DFT results

## Cd (Fm-3m), (001) surface, 13.5 Å film
PBE+D3(BJ)+SOC results
remark: doubtful
average DOS within approximately ±0.2 eV of the Fermi level: 0.392 states/eV per atom

## ordered In₀.₅Ga₀.₅ (Pm3̄m), (110) slab, 15.0 Å thick film
DFT (r2SCAN) results
remark: doubtful
average DOS within approximately ±0.2 eV of the Fermi level: 0.387 states/eV per atom

## iron boride FeB (Pnma), (001) slab, 5.9 Å thick film
DFT-PBEsol results
average DOS within approximately ±0.2 eV of the Fermi level: 0.607 states/eV per atom
spin polarization ratio near the Fermi energy: -52.42 %
largest local magnetic moment (spin contribution): 1.897 μB

## Sn-Bi compound Sn₃Bi₂ (P3̄m1), (0001) slab, 14.0 Å thick film
DFT-PBE results
remark: doubtful: the k-mesh, or the interpolation on it, may be too coarse
average DOS within approximately ±0.2 eV of the Fermi level: 0.499 states/eV per atom

## hafnium titanium nitride HfTi₂N₃ (I4/mmm), (110) slab, 4.3 Å thick film
DFT (r2SCAN) results
average DOS within approximately ±0.2 eV of the Fermi level: 0.505 states/eV per atom

## Rh-Co compound RhCo (P6̄m2), (112̄0) slab, 8.0 Å thick film
DFT-PBE results
average DOS within approximately ±0.2 eV of the Fermi level: 1.372 states/eV per atom
spin polarization ratio near the Fermi energy: -31.91 %
largest local magnetic moment (spin contribution): 2.097 μB

## rock-salt HfC, (001) slab, 6.9 Å thick film
DFT-PBEsol results
average DOS within approximately ±0.2 eV of the Fermi level: 0.169 states/eV per atom

## Ti-Co-Ni-Al compound TiCoNi₂Al₂ (P3m1), (112̄0) slab, 8.2 Å thick film
DFT-PBE results
average DOS within approximately ±0.2 eV of the Fermi level: 0.747 states/eV per atom

## ordered In₀.₅Ga₀.₅P (R3̄m), (112̄0) slab, 3.7 Å thick film
DFT (LDA) results
average DOS within approximately ±0.2 eV of the Fermi level: 0.301 states/eV per atom

## titanium silicide TiSi₂, slab model of the (001) surface, film thickness ~11 Å
DFT-PBE results
average DOS within approximately ±0.2 eV of the Fermi level: 0.585 states/eV per atom

## HfNbC2 (P4/mmm)
DFT (r2SCAN) results
average DOS within approximately ±0.2 eV of the Fermi level: 0.281 states/eV per atom
average Fermi velocity: 7.493 10⁵ m/s

## AuCd (P-6m2), (11-20) surface, 9.1 Å film
DFT-PBEsol results
average DOS within approximately ±0.2 eV of the Fermi level: 0.329 states/eV per atom

## LiCoAs (P4/nmm)
DFT-PBE results
average DOS within approximately ±0.2 eV of the Fermi level: 0.776 states/eV per atom

## hafnium tin selenide HfSnSe₄ (C2/m), 2D sheet, number of layers: 1
DFT-PBE results
average DOS within approximately ±0.2 eV of the Fermi level: 0.192 states/eV per atom

## Mn₃S₂Se (Immm), (010) slab, 4.9 Å thick film
revPBE results
average DOS within approximately ±0.2 eV of the Fermi level: 0.675 states/eV per atom
spin polarization ratio near the Fermi energy: 0.55 %
largest local magnetic moment (spin contribution): 3.810 μB

## Al, slab model of the (001) surface, film thickness ~10 Å
rSCAN results
average DOS within approximately ±0.2 eV of the Fermi level: 0.447 states/eV per atom

## Fe-Ni compound FeNi₄ (C2/m), (100) slab, 3.6 Å thick film
DFT-PBE results
average DOS within approximately ±0.2 eV of the Fermi level: 1.567 states/eV per atom
spin polarization ratio near the Fermi energy: -77.06 %
largest local magnetic moment (spin contribution): 2.876 μB

## Fe3Sn (Fm-3m), (110) surface, 4.2 Å film
DFT-PBEsol results
average DOS within approximately ±0.2 eV of the Fermi level: 0.912 states/eV per atom
spin polarization ratio near the Fermi energy: -28.72 %
largest local magnetic moment (spin contribution): 2.427 μB

## TaSiC₂ (P6₃mc)
DFT-PBE results
average DOS within approximately ±0.2 eV of the Fermi level: 0.357 states/eV per atom

## cobalt platinum silicide CoPtSi₂ (Pmc2₁)
DFT-PBEsol results
average DOS within approximately ±0.2 eV of the Fermi level: 0.227 states/eV per atom

## Ti₂CN (R3̄m), (112̄0) slab, 7.5 Å thick film
DFT (r2SCAN) results
average DOS within approximately ±0.2 eV of the Fermi level: 0.316 states/eV per atom

## WCuAl4 (Cmme), (110) surface, 9.0 Å film
DFT-PBEsol results
average DOS within approximately ±0.2 eV of the Fermi level: 0.500 states/eV per atom

## ZrN (P63/mmc), (10-10) surface, 8.2 Å film
DFT (r2SCAN) results
average DOS within approximately ±0.2 eV of the Fermi level: 0.357 states/eV per atom

## TiTaAlC (P-3m1), (11-20) surface, 6.2 Å film
DFT-PBE results
average DOS within approximately ±0.2 eV of the Fermi level: 0.608 states/eV per atom